1. orthorhombic TiNiGe in Pnma: DFT-PBE ρ_calc 7.07 g/cm³, energy above the lowest-energy combination of other phases 10 meV atom⁻¹, atomization energy per atom 5.27 eV atom⁻¹, total DOS at the Fermi energy 0.15 per eV per atom [experiment: density = 7.11 g/cm³ (NiTiSi type, 293 K, X-ray density, X-ray diffraction)]
2. rhombohedral RbRhS2 in R-3m: DFT-PBE ρ_calc 4.89 g/cm³, energy above the lowest-energy combination of other phases -31 meV atom⁻¹, atomization energy per atom 3.89 eV atom⁻¹
3. monoclinic AuVF7 in Pm: r²SCAN+U ρ_calc 4.66 g/cm³
4. cubic CsRb3NaI3 in Pm-3m: r²SCAN+rVV10 ρ_calc 3.00 g/cm³, atomization energy per atom 2.29 eV atom⁻¹
5. TlFeF4 in Ama2: DFT-PBE ρ_calc 3.64 g/cm³, energy above the lowest-energy combination of other phases 17 meV atom⁻¹, atomization energy per atom 4.00 eV atom⁻¹
6. tetragonal CsClO4 in P4/nbm: DFT-r2SCAN ρ_calc 3.29 g/cm³, energy above the lowest-energy combination of other phases 48 meV atom⁻¹, atomization energy per atom 2.94 eV atom⁻¹ [experiment: CsClO4 (phase not stated): density = 3.327 g/cm³ (277 K, orthorhombic)]
7. Ca2BiO2(AsO4) in Cmc21: DFT-PBE ρ_calc 5.00 g/cm³, atomization energy per atom 4.92 eV atom⁻¹
8. Li2MnFeO4 in P-1: r²SCAN+U ρ_calc 4.37 g/cm³, energy above the lowest-energy combination of other phases 19 meV atom⁻¹
9. monoclinic Pb2Th5O12 in C2/m: DFT-PBEsol ρ_calc 9.60 g/cm³
10. cubic TlTe in Fm-3m: r²SCAN+rVV10 ρ_calc 8.66 g/cm³, energy above the lowest-energy combination of other phases 60 meV atom⁻¹, atomization energy per atom 2.63 eV atom⁻¹, total DOS at the Fermi energy 0.53 per eV per atom [experiment: TlTe (tetragonal, I4/mcm): density = 8.42 g/cm³]
11. CuCrVO5 in C2/c: DFT-r2SCAN ρ_calc 4.49 g/cm³, energy above the lowest-energy combination of other phases 29 meV atom⁻¹, atomization energy per atom 5.32 eV atom⁻¹
12. hexagonal CaHgSn in P63/mmc: r²SCAN+rVV10 ρ_calc 7.44 g/cm³, atomization energy per atom 2.69 eV atom⁻¹, total DOS at the Fermi energy 0.214 per eV per atom
13. Cs2LiInF6 in R-3m: DFT-r2SCAN ρ_calc 4.93 g/cm³, energy above the lowest-energy combination of other phases 11 meV atom⁻¹, atomization energy per atom 4.07 eV atom⁻¹
14. orthorhombic ReNiP in Pnma: DFT-r2SCAN ρ_calc 12.84 g/cm³, atomization energy per atom 5.47 eV atom⁻¹, total DOS at the Fermi energy 0.35 per eV per atom
15. orthorhombic InI in Cmcm: r²SCAN+rVV10 ρ_calc 5.58 g/cm³, atomization energy per atom 2.57 eV atom⁻¹ [experiment: density = 5.32 g/cm³ (orthorhombic, 298 K), cohesive energy = 2.35 eV per atom]
16. triclinic RbPdAuCl4 in P-1: DFT-r2SCAN ρ_calc 4.52 g/cm³, atomization energy per atom 2.95 eV atom⁻¹
17. tetragonal LaIr2GaSn in P4/nmm: DFT-r2SCAN ρ_calc 11.62 g/cm³, energy above the lowest-energy combination of other phases 9 meV atom⁻¹, atomization energy per atom 5.61 eV atom⁻¹, total DOS at the Fermi energy 0.46 per eV per atom
18. NaBaBO3 in C2/m: DFT-r2SCAN ρ_calc 4.50 g/cm³, atomization energy per atom 5.71 eV atom⁻¹
19. BaCrSe3 in P-1: r²SCAN+rVV10 ρ_calc 5.18 g/cm³, energy above the lowest-energy combination of other phases 19 meV atom⁻¹, atomization energy per atom 4.19 eV atom⁻¹
20. trigonal Rb3AuSn2O3 in P-3m1: vdW-DF3-opt2 ρ_calc 5.24 g/cm³, energy above the lowest-energy combination of other phases 26 meV atom⁻¹
21. monoclinic Co5O6 in C2/m: r²SCAN+U ρ_calc 5.84 g/cm³, energy above the lowest-energy combination of other phases 156 meV atom⁻¹
22. hexagonal YTaVB6 in P6mm: DFT-PBE ρ_calc 7.48 g/cm³, energy above the lowest-energy combination of other phases 17 meV atom⁻¹, atomization energy per atom 6.84 eV atom⁻¹, total DOS at the Fermi energy 0.27 per eV per atom
23. LiInGeSe4 in I-4: r²SCAN+rVV10 ρ_calc 4.53 g/cm³, energy above the lowest-energy combination of other phases 9 meV atom⁻¹, atomization energy per atom 3.44 eV atom⁻¹
24. Na3Fe(PO4)2 in C2/m: DFT-r2SCAN ρ_calc 3.31 g/cm³, atomization energy per atom 4.98 eV atom⁻¹